r²SCAN predicts that orthorhombic intermetallic Sr₃GaAlSn₂ in Imm2 has a formation energy of -0.67 eV/atom. r²SCAN predicts that LiGaSiF6 in P312 has an effective mass of electrons in the (001) plane of 0.97 m_e and an effective electron mass in the c direction of 1.6 m_e. r²SCAN predicts that CuMg2V2O8 in P21/c has a μ_Cu of 0.66 μB. r2SCAN shifted to the HSE06 gap + spin-orbit coupling gives tetragonal NaBaIF₂ in P4mm an optical absorption edge at 1 μm⁻¹ (direct transitions only) of 5.31 eV, a calculated absorption onset relative to the band gap of 0.11 eV, an optical absorption edge at 10 μm⁻¹ (direct transitions only) of 6.00 eV, an optical absorption coefficient for vertical transitions at a wavelength of 589 nm of 0.00 per μm and a theoretical maximum power conversion efficiency of a 0.5 μm thick solar cell from direct absorption of 0.0 %. r²SCAN predicts that monoclinic palladium telluride Pd₇Te₃ in C2/m has a Pd–Te nearest-neighbor distance of 2.64 Å. r²SCAN gives hexagonal copper uranium sulfide Cu₂U₃S₇ in P6₃ a magnetization of 0.29 T. r²SCAN gives hexagonal lanthanum palladium germanide LaPdGe in P6̄m2 a K0 of 83 GPa. r²SCAN predicts that rhombohedral Na₂HF in R3̄m has an average QTAIM atomic volume of Na of 8.7 Å³, an average QTAIM atomic volume of H of 16.5 Å³ and an average QTAIM atomic volume of F of 17.3 Å³.